formula & symmetry & method & result \\
\hline
tetragonal PdTi2Sb & P4/mmm & DFT-r2SCAN & nearest neighbours (Pd–Sb) 2.86 Å; nearest neighbours (Ti–Ti) 2.86 Å \\
trigonal MnSrPoO6 & P312 & DFT-r2SCAN & nearest neighbours (Mn–O) 1.90 Å; nearest neighbours (Po–O) 2.05 Å; nearest neighbours (Sr–O) 2.54 Å \\
PdPt2Be3 & P-3m1 & DFT-r2SCAN & nearest neighbours (Pt–Be) 2.44 Å; nearest neighbours (Pd–Be) 2.45 Å \\
Zr6FeSe2 & Pnnm & DFT-r2SCAN & nearest neighbours (Zr–Fe) 2.64 Å; nearest neighbours (Zr–Se) 2.74 Å \\
quaternary Heusler SnRhCoMn & F-43m & DFT-r2SCAN & nearest neighbours (Co–Sn) 2.66 Å; nearest neighbours (Mn–Co) 2.66 Å; nearest neighbours (Mn–Rh) 2.66 Å \\
cubic RhNiMgSb & F-43m & DFT-r2SCAN & nearest neighbours (Mg–Ni) 2.70 Å; nearest neighbours (Mg–Rh) 2.70 Å; nearest neighbours (Ni–Sb) 2.70 Å \\
Co3Ge2 & Cmcm & DFT-r2SCAN & nearest neighbours (Co–Ge) 2.36 Å \\
orthorhombic Al2MgO4 & Pnma & DFT-r2SCAN & nearest neighbours (Al–O) 1.76 Å; nearest neighbours (Mg–O) 1.97 Å \\
rhombohedral Zr2AsP & R3m & DFT-r2SCAN & nearest neighbours (Zr–P) 2.59 Å; nearest neighbours (Zr–As) 2.78 Å \\
orthorhombic Sn7CoLa3 & Amm2 & DFT-r2SCAN & nearest neighbours (Co–Sn) 2.49 Å; nearest neighbours (Sn–Sn) 2.95 Å; nearest neighbours (La–Sn) 3.24 Å \\
orthorhombic LaF3 & Pmmn & DFT-r2SCAN & nearest neighbours (La–F) 2.45 Å; nearest neighbours (F–F) 2.46 Å \\
rhombohedral AuPd4Mg2Sb & R-3m & DFT-r2SCAN & nearest neighbours (Pd–Sb) 2.68 Å; nearest neighbours (Mg–Pd) 2.70 Å; nearest neighbours (Pd–Au) 2.81 Å \\
orthorhombic VCdTlF6 & Imma & r2SCAN+U & nearest neighbours (V–F) 1.91 Å; nearest neighbours (Cd–F) 2.15 Å; nearest neighbours (Tl–F) 2.87 Å \\
monoclinic GaMnCuSe3 & Cm & DFT-r2SCAN & nearest neighbours (Ga–Se) 2.38 Å; nearest neighbours (Cu–Se) 2.39 Å; nearest neighbours (Mn–Se) 2.51 Å \\
tetragonal Pd5ScAs & P4/mmm & DFT-r2SCAN & nearest neighbours (Pd–As) 2.51 Å; nearest neighbours (Pd–Pd) 2.82 Å; nearest neighbours (Sc–Pd) 2.82 Å \\
tetragonal Ni9Cr2V & P4/mmm & DFT-r2SCAN & nearest neighbours (Ni–Ni) 2.46 Å; nearest neighbours (V–Ni) 2.46 Å; nearest neighbours (Cr–Ni) 2.48 Å \\
monoclinic Cs3AsO3S & P2_1/m & r2SCAN+rVV10 & nearest neighbours (As–O) 1.69 Å; nearest neighbours (As–S) 2.20 Å; nearest neighbours (Cs–O) 2.85 Å \\
monoclinic CoLu2Ge2 & C2/m & DFT-r2SCAN & nearest neighbours (Co–Ge) 2.35 Å; nearest neighbours (Lu–Ge) 2.85 Å \\
triclinic C8H2Ag5N5O9 & P-1 & r2SCAN+rVV10 & nearest neighbours (C–H) 1.08 Å; nearest neighbours (O–N) 1.24 Å; nearest neighbours (C–C) 1.25 Å; nearest neighbours (N–N) 1.32 Å; nearest neighbours (C–N) 1.35 Å; nearest neighbours (Ag–C) 2.11 Å \\
rhombohedral MgCs4Cl6 & R-3c & r2SCAN+rVV10 & nearest neighbours (Mg–Cl) 2.56 Å; nearest neighbours (Cs–Cl) 3.35 Å \\
monoclinic PdAsO4·H2O & C2/c & DFT-r2SCAN & nearest neighbours (H–O) 1.00 Å; nearest neighbours (As–O) 1.69 Å; nearest neighbours (Pd–O) 2.00 Å \\
hexagonal GaZn5 & P-62m & DFT-r2SCAN & nearest neighbours (Zn–Ga) 2.58 Å; nearest neighbours (Zn–Zn) 2.58 Å \\
monoclinic CdCu3Cl8 & C2/m & r2SCAN+U+rVV10 & nearest neighbours (Cu–Cl) 2.29 Å; nearest neighbours (Cd–Cl) 2.53 Å \\
CoNi4Ir2 & C2/m & DFT-r2SCAN & nearest neighbours (Ni–Ni) 2.46 Å; nearest neighbours (Ni–Ir) 2.49 Å; nearest neighbours (Co–Ni) 2.55 Å \\
hexagonal CuCoSr2P2 & P-6m2 & DFT-r2SCAN & nearest neighbours (Co–P) 2.35 Å; nearest neighbours (Cu–P) 2.35 Å; nearest neighbours (Sr–Cu) 3.18 Å \\
Tl5I2Cl3 & C2/m & r2SCAN+rVV10 & nearest neighbours (Tl–Cl) 3.05 Å; nearest neighbours (Tl–I) 3.49 Å \\
La3Cu2Zn & P4/mmm & DFT-r2SCAN & nearest neighbours (La–Cu) 3.16 Å; nearest neighbours (La–Zn) 3.23 Å \\
NaPb2MnCl8 & P2/m & r2SCAN+U+rVV10 & nearest neighbours (Mn–Cl) 2.45 Å; nearest neighbours (Na–Cl) 2.73 Å; nearest neighbours (Pb–Cl) 2.78 Å \\
Sr2PdPt4Al3 & P-4m2 & DFT-r2SCAN & nearest neighbours (Pt–Al) 2.46 Å; nearest neighbours (Pd–Pt) 2.67 Å; nearest neighbours (Sr–Pt) 3.17 Å \\
monoclinic FrRuS2O8 & C2/m & DFT-r2SCAN & nearest neighbours (S–O) 1.45 Å; nearest neighbours (Ru–O) 2.03 Å; nearest neighbours (Fr–O) 3.21 Å \\
tetragonal AlGaK2Se4 & I-4 & r2SCAN+rVV10 & nearest neighbours (Al–Se) 2.39 Å; nearest neighbours (Ga–Se) 2.41 Å; nearest neighbours (K–Se) 3.22 Å \\
orthorhombic Rh3RuV4 & Pmc2_1 & DFT-r2SCAN & nearest neighbours (V–V) 2.48 Å; nearest neighbours (V–Rh) 2.59 Å; nearest neighbours (V–Ru) 2.60 Å \\